{"compound": "BCa2Pt", "space_group": "R3m", "method": "SevenNet-l3i5 (machine-learned potential)", "B_0 [GPa]": 41}
{"compound": "GeTiW", "space_group": "I4mm", "method": "optB88-vdW", "B_0 [GPa]": 183}
{"compound": "As3BiGaIn3", "space_group": "R3m", "method": "PET-OMat-S (machine-learned potential)", "B_0 [GPa]": 44}
{"compound": "Ba3CaS4", "space_group": "Cmmm", "method": "SevenNet-l3i5 (machine-learned potential)", "B_0 [GPa]": 44}
{"compound": "F6MgRa2", "space_group": "I4/mmm", "method": "PET-MAD-S 1.6 (machine-learned potential)", "B_0 [GPa]": 58}
{"compound": "Sr2CN2F2", "space_group": "P-3m1", "method": "DFT (PBEsol)", "B_0 [GPa]": 67}
{"compound": "Al2AsSb", "space_group": "P-4m2", "method": "PET-OMAD-S (machine-learned potential)", "B_0 [GPa]": 58}
{"compound": "BaCuSr2", "space_group": "P4mm", "method": "PET-OMAD-S (machine-learned potential)", "B_0 [GPa]": 16}
{"compound": "NbRh2", "space_group": "Cmmm", "method": "DFT (PBEsol)", "B_0 [GPa]": 265}
{"compound": "AgHf2Mo", "space_group": "P4/mmm", "method": "HSE06 hybrid DFT", "B_0 [GPa]": 124}
{"compound": "Ag2HgS2Se2Si", "space_group": "Fmm2", "method": "PET-OMAD-S (machine-learned potential)", "B_0 [GPa]": 58}
{"compound": "Al2N3Sc", "space_group": "Imm2", "method": "PET-OMAD-S (machine-learned potential)", "B_0 [GPa]": 175}
{"compound": "AlMn2Sc2", "space_group": "Immm", "method": "MACE-MPA-0 (machine-learned potential)", "B_0 [GPa]": 86}
{"compound": "CsI8Rb3", "space_group": "Cm", "method": "DFT (PBEsol)", "B_0 [GPa]": 9}
{"compound": "Al2HfN4Zn", "space_group": "I-42m", "method": "HSE06 hybrid DFT", "B_0 [GPa]": 182}
{"compound": "O8Sn2TiV", "space_group": "Immm", "method": "DFT (PBEsol)", "B_0 [GPa]": 216}
{"compound": "AlB4Mo", "space_group": "Immm", "method": "DFT (PBEsol)", "B_0 [GPa]": 255}
{"compound": "Co3PtRu2V2", "space_group": "Fmmm", "method": "SevenNet-l3i5 (machine-learned potential)", "B_0 [GPa]": 254}
{"compound": "FeO3Sc", "space_group": "Amm2", "method": "DFT (PBEsol)", "remark": "not the ground state", "B_0 [GPa]": 111}
{"compound": "Hf3Sb4ScTi4", "space_group": "I4mm", "method": "DFT (PBEsol)", "B_0 [GPa]": 125}
{"compound": "O2Ti-B", "experiment": "O2Ti (tetragonal): bulk modulus = 210.6 GPa (single crystal, 293 K, Reuss value from single-crystal elastic constants)", "method": "DFT (PBEsol)", "B_0 [GPa]": 194}
{"compound": "BeCu2S2Se2Sn", "space_group": "C2", "method": "SevenNet-0 (machine-learned potential)", "B_0 [GPa]": 67}
{"compound": "Cd4Se5Sn", "space_group": "I-4", "method": "DFT (PBEsol)", "B_0 [GPa]": 47}
{"compound": "CoRh7", "space_group": "Fm-3m", "method": "MACE-MPA-0 (machine-learned potential)", "remark": "not the ground state", "B_0 [GPa]": 276}